Computed values

1. reaction of the OH⁻ ion with Si(GeH₃)₂(OH)-H (a cluster model of SiGe) in water that breaks the Si-H bond, 3 additional explicit water molecules, 1 M etchant, associative mechanism: ωB97M-V/SMD//B3LYP-D4 (remark: this method missed its lab check) electronic energy of the reactant complex relative to the separated reactants -79.5 kJ/mol, electronic energy of the first transition state relative to the separated reactants (Si-O forms and 2 H transfers) -29.7 kJ/mol, electronic energy of the first intermediate relative to the separated reactants (adduct) -69.6 kJ/mol, electronic energy of the second transition state relative to the separated reactants (Si-H breaks) -20.0 kJ/mol, electronic energy of the second intermediate relative to the separated reactants (with the bond broken and a new group on the center) -35.6 kJ/mol, electronic energy of the third transition state relative to the separated reactants (H transfer) -32.8 kJ/mol
2. Cl in place of one Si atom in the top plane of the Si-terminated Mo3Si(110) surface, Cl relaxes off the site: rev-vdW-DF2 (remark: this method missed its lab check on pure metals) substitution energy (Cl taken from gaseous HCl minus ½ H2, Si returned to solid Si) 0.49 eV, segregation energy (from the like site 3.2 Å deep, negative if this site is favored) -4.51 eV
3. unsupported (001) nanosheet comprising 6 cationic layers of antipolar Pbca-HfO₂, indexed in a 10.0 × 5.2 × 5.0 Å basis, double-sided replacement of oxygen with NH, 2 per side per 52 Å² cell: one-shot HSE06 on r2SCAN+rVV10 orbitals and geometries (remark: not checked against measurements; sensitive to the arrangement of H) change in ionisation energy from the bare film (from the bulk band edge, mean of both faces) -1.05 eV
4. Be + Mg system (two neutral atoms in free space), lowest electronic state found, unrestricted calculation: scalar-relativistic r2SCAN expectation value of S² (1.2 Å apart) 2.20, expectation value of S² (1.3 Å apart) 2.19, expectation value of S² (1.4 Å apart) 2.17, expectation value of S² (1.5 Å apart) 2.15, expectation value of S² (1.6 Å apart) 2.03, expectation value of S² (1.8 Å apart) 2.04